DFT results

Calculations on a (001) film of AlScN2 (~8 Å slab cut parallel to the {100} planes of the cubic parent structure) with HLE17 yield a VBM depth below vacuum of 4.06 eV.

With r2SCAN meta-GGA, we obtain for cubic Au4GeSb3 (Pm-3m) a density of electronic states g(E) within roughly 0.4 eV on either side of the Fermi level of 0.425 states/eV per atom.

With HSE06 hybrid DFT, we obtain for rhombohedral ZnSrO2(11-20) surface (R-3m) (7.6 Å slab) a nearest-neighbor distance averaged over all atoms of 1.918 angstrom, a film thickness measured between the outermost atomic centers of 5.706 angstrom and a shortest interatomic distance d_min of 1.744 angstrom.

Calculations on tetragonal Ag8Ge (I4/mmm) with r2SCAN meta-GGA yield a density of electronic states g(E) within roughly 0.2 eV on either side of the Fermi level of 0.241 states/eV per atom.